Calculated properties

We ran BEEF-vdW on rescaled rev-vdW-DF2 geometries on N in place of one Ni atom 4.2 Å below the Al/Ni-terminated NiAl(110) surface (N relaxes off the site) (remark: the same calculation in rev-vdW-DF2 missed its lab check on pure metals) and found that its E_f(N_Ni) vs. NH3(g) − 3/2 H2(g) and FM solid Ni is 2.46 eV.